{"formula": "structural model 2 of the Si(110)/SiO2 interface", "case": "Si dangling bond (backed by three Si, a centre of the Pb family) near the interface, 2.2 Å deep in Si, measured from interface 2", "xc": "r2SCAN", "remark": "one site in one model; one charge is only metastable; the same calculation in HSE06 failed its lab check", "Fermi energy relative to the Si VBM at which charge states +1 and 0 are equally stable [eV]": -0.05}